Computed values

the reaction Ta(NH)I2* → Ta(NH)I* + I* on N-terminated ε-TaN(10-11); RPBE//rev-vdW-DF2 (remark: this method puts whole depositions too far uphill); reaction energy at infinite separation of the adsorbed species: -0.26 eV
the reaction Al(C2H5)3F* → Al(C2H5)3* + F* on Al/Ir-terminated IrAl(110); RPBE//rev-vdW-DF2 (remark: this method puts whole depositions too far uphill; a bond is so stretched that an adsorbate may be little more than its pieces); reaction energy at infinite separation of the adsorbed species: 0.18 eV
dissociation of Al(Me-amd)I* into Al(Me-amd)* and I* on Al/Ni-terminated NiAl(110), Me-amd: N,N'-dimethylacetamidinate; r²SCAN+rVV10//rev-vdW-DF2 (remark: this method puts whole depositions too far uphill); reaction energy at infinite separation of the adsorbed species: -0.15 eV
amorphous HfO2 with 6.7 OH per nm², reaction [C4H9S]* + Ru(EtCp)2 → EtCp* + [C4H9S]Ru(EtCp) (Ru(EtCp)2 = bis(ethylcyclopentadienyl)ruthenium) at a full inhibitor layer of butanethiol (bound by BuSH + OH* → C4H9S* + H2O; 3.3 per nm²), less one molecule per cell,, 1.19 nm² cell; r²SCAN+rVV10 (remark: not checked against measurements; one patch of a glass that a learned potential made; the separated products may be too high); net reaction energy with reactants and products at infinite separation: 2.87 eV
the reaction CH2NH* → CH2* + NH* on Si-terminated tetragonal MoSi2(112); rev-vdW-DF2 (remark: not checked against measurements); reaction energy at infinite separation of the adsorbed species: -0.66 eV
Mo(110) surface reaction step MoO2I2(s) + Si(CH3)3(s) → MoO2I(s) + SiI(CH3)3(s), with (s) denoting an adsorbed surface species; r²SCAN+rVV10//rev-vdW-DF2 (remark: this method puts whole depositions too far uphill; a bond is so stretched that an adsorbate may be little more than its pieces); reaction energy at infinite separation of the adsorbed species: 1.73 eV
the reaction CH3OH* → CH3O* + H* on Ru(10-11); r²SCAN+rVV10//rev-vdW-DF2 (remark: not checked against measurements); reaction energy at infinite separation of the adsorbed species: -1.07 eV
SiH3OC(CH3)(CHC(CH3)(O))(ads) → SiH2OC(CH3)(CHC(CH3)(O))(ads) + H(ads) on Ni(111); rev-vdW-DF2 (remark: not checked against measurements; a lower, chelated state may have been missed); reaction energy at infinite separation of the adsorbed species: -2.36 eV
buckled-dimer p(2×2) phase of the clean Si0.5Ge0.5 (100) face, reaction PCl3 → PCl2* + Cl*, 1.22 nm² cell; r²SCAN+rVV10 (remark: not checked against measurements; one random arrangement of the alloy); reaction energy before product desorption, relative to the separated reactants: -2.87 eV
amorphous Al2O3 with 7.2 OH per nm², reaction O-H* + Ru(EtCp)2 → O-Ru(EtCp)* + EtCpH (Ru(EtCp)2 = bis(ethylcyclopentadienyl)ruthenium) at a full inhibitor layer of acetylacetone (enol) (bound by Hacac + OH* → C5H7O2* + H2O; 3.6 per nm²), less one molecule per cell,, 1.11 nm² cell; HSE06-D3(BJ)//r²SCAN+rVV10 (remark: not checked against measurements; one patch of a glass that a learned potential made; the slab has a lower form); reaction energy before product desorption, relative to the separated reactants: 2.12 eV
H-passivated Si(111), reaction SiH2(g) + H* → SiH3* (insertion in a surface bond) at a surface Si atom, 1.15 nm² cell; rev-vdW-DF2//r²SCAN+rVV10 (remark: not checked against measurements; a structure isn't fully relaxed); E(product) − E(separated reactants): -2.77 eV
bare Cu(111) surface, reaction [CH3S]* + Hf(NMe2)4 → NMe2* + [CH3S]Hf(NMe2)3 (Hf(NMe2)4 = tetrakis(dimethylamido)hafnium) at a full inhibitor layer of methanethiol (bound by MeSH → CH3S* + ½ H2; 6.1 per nm²), 1.48 nm² cell; rev-vdW-DF2//r²SCAN+rVV10 (remark: not checked against measurements); reaction energy before product desorption, relative to the separated reactants: 1.44 eV